Simulation summary

Sr4SbI5 in C2/m | r2SCAN+rVV10 | calculated minimum direct band gap with spin-orbit coupling 1.77 eV
CuAcCl4 in I4_1/a | r2SCAN+rVV10 | calculated minimum direct band gap with spin-orbit coupling 3.07 eV
Ir2PtNa2Se6 in C2/m | r2SCAN | calculated minimum direct band gap with spin-orbit coupling 0.93 eV
Sr2Sb2O2Te3 in C2/m | r2SCAN+rVV10 | calculated minimum direct band gap with spin-orbit coupling 0.61 eV
ZnPbRb2O4 in I-4 | r2SCAN | calculated minimum direct band gap with spin-orbit coupling 1.26 eV
RbTlHg2Br8 in P-1 | r2SCAN+rVV10 | calculated minimum direct band gap with spin-orbit coupling 1.90 eV
LaTlBr in P-3m1 | r2SCAN+rVV10 | calculated minimum direct band gap with spin-orbit coupling 0.77 eV
AgPtKH6 in P312 | r2SCAN | calculated minimum direct band gap with spin-orbit coupling 3.04 eV
In2RaTe4 in I422 | r2SCAN+rVV10 | calculated minimum direct band gap with spin-orbit coupling 1.47 eV
Ba2LiRbI6 in R3 | r2SCAN+rVV10 | calculated minimum direct band gap with spin-orbit coupling 4.27 eV
Tl2CsPBr6 in R3m | r2SCAN+rVV10 | calculated minimum direct band gap with spin-orbit coupling 2.46 eV
Ti2Pd2SnGe in Pm | r2SCAN | calculated minimum direct band gap with spin-orbit coupling 0.59 eV
GaBiSr2S5 in Cmc2_1 | r2SCAN+rVV10 | calculated minimum direct band gap with spin-orbit coupling 2.00 eV
PaNaOSe2 in Cmcm | r2SCAN | calculated minimum direct band gap with spin-orbit coupling 1.01 eV
Ca2Sb in I4/mmm | r2SCAN+rVV10 | calculated minimum direct band gap with spin-orbit coupling 0.19 eV
GaPbBrCl4 in C2/m | r2SCAN+rVV10 | calculated minimum direct band gap with spin-orbit coupling 3.45 eV
Cu2NaSbCl6 in R-3 | r2SCAN+rVV10 | calculated minimum direct band gap with spin-orbit coupling 2.09 eV
Ca3SrBa2Te6 in C2/m | r2SCAN+rVV10 | calculated minimum direct band gap with spin-orbit coupling 1.75 eV
PbGe2O6 in P-31m | r2SCAN | calculated minimum direct band gap with spin-orbit coupling 0.75 eV
AcRbSiSe4 in P2_1/m | r2SCAN+rVV10 | calculated minimum direct band gap with spin-orbit coupling 2.72 eV
Pb2(CO3)F2 in Pbcn | r2SCAN | calculated minimum direct band gap with spin-orbit coupling 3.68 eV
KAgHfF6 in P312 | r2SCAN | calculated minimum direct band gap with spin-orbit coupling 3.74 eV
ZrTlLiF6 in P-31c | r2SCAN | calculated minimum direct band gap with spin-orbit coupling 5.75 eV
ZnSb2F8 in C2/m | r2SCAN+rVV10 | calculated minimum direct band gap with spin-orbit coupling 4.81 eV
AcRa2SbO6 in R-3 | r2SCAN | calculated minimum direct band gap with spin-orbit coupling 4.33 eV
Tl2AgIrCl6 in Fm-3m | r2SCAN+rVV10 | calculated minimum direct band gap with spin-orbit coupling 0.89 eV
PbNa3K3I8 in R-3m | r2SCAN+rVV10 | calculated minimum direct band gap with spin-orbit coupling 3.14 eV
GaRa2HP4O14 in P-1 | r2SCAN | calculated minimum direct band gap with spin-orbit coupling 6.00 eV
IrAg2RbCl6 in R-3 | r2SCAN+rVV10 | calculated minimum direct band gap with spin-orbit coupling 2.39 eV
Hg2CeI8 in C2/m | r2SCAN+rVV10 | calculated minimum direct band gap with spin-orbit coupling 0.33 eV
ThAu2K2Te4 in C2/m | r2SCAN+rVV10 | calculated minimum direct band gap with spin-orbit coupling 0.62 eV
PaNa3I2Cl6 in C2/m | r2SCAN+rVV10 | calculated minimum direct band gap with spin-orbit coupling 0.74 eV